{"compound": "NiAs-type molybdenum mononitride", "space_group": "#194", "system": "+0.75% isotropic strain within the (0001) plane", "method": "WC", "electronic density of states near the Fermi level (within about 0.2 eV) [states/eV per atom]": 0.459, "avg. Fermi velocity v_F [10⁵ m/s]": 6.991}